## Rb₂PaOCl₅ [I4mm, no. 107]
r2SCAN+rVV10 results
distance to the next valence band: 0.04 eV

## SrCa₂(PO₄)₂ [R-3m, no. 166]
r2SCAN results
distance to the next valence band: 0.00 eV